## CrTiTaO6 (P42nm)
r²SCAN+U results
modulus of rigidity: 114 GPa
Young's modulus E: 295 GPa

## Ti₂Re (P3̄m1)
r2SCAN results
modulus of rigidity: 75 GPa
Young's modulus E: 199 GPa

## trirutile-type Bi₂MgO₆
r²SCAN+rVV10 results
modulus of rigidity: 70 GPa
Young's modulus E: 181 GPa

## Hf₅Ta₂TlPbB₁₀ (P3m1)
r2SCAN results
modulus of rigidity: 102 GPa
Young's modulus E: 248 GPa

## Ti3Al7 (C2/m)
r2SCAN results
modulus of rigidity: 87 GPa
Young's modulus E: 209 GPa

## CsCdScSe₃ (Cmcm)
r2SCAN results
modulus of rigidity: 17 GPa
Young's modulus E: 43 GPa

## Ba₅Hf₁₂N₁₈ (P3̄1m)
r2SCAN results
modulus of rigidity: 104 GPa
Young's modulus E: 256 GPa

## NiV₂O₆ (P2/m)
r²SCAN+U results
modulus of rigidity: 31 GPa
Young's modulus E: 79 GPa

## LuPtP (P6̄m2)
r2SCAN results
modulus of rigidity: 48 GPa
Young's modulus E: 130 GPa

## Bi₃SbS₆ (Pm)
r²SCAN+rVV10 results
modulus of rigidity: 11.8 GPa
Young's modulus E: 31.8 GPa

## Ca₂ScSi₂ (P4/mbm)
r2SCAN results
modulus of rigidity: 50 GPa
Young's modulus E: 118 GPa

## ordered AlAs₀.₅P₀.₅ (Pna2₁)
r²SCAN+rVV10 results
modulus of rigidity: 46 GPa
Young's modulus E: 117 GPa